First-principles data

At the SOGGA level, a neutral Cu vacancy (site 2 of 2) in YCuAl2 (C2/m) (36-atom cell, from the pure elements) (remark: doubtful: it includes the strain energy of another functional's geometry) shows a formation energy of 1.2 eV.
At the PBEsol level, the V_Mg^0 defect (site 3 of 3) in Mg3CdZn2Se6 (#8) (relative to the pure elements, supercell of 36 atoms) (remark: doubtful) shows a formation energy of 4.8 eV.